With ΔSCF with r2SCAN, we obtain for the eight-atom substitutional C defect occupying (0,0), (0,1), (1,0), (1,1) on the B sublattice and (0,-1), (0,0), (1,-1), (1,0) on the N sublattice of hexagonal BN subjected to (−0.5, +2)% strain a triplet above the ground state of 1.51 eV.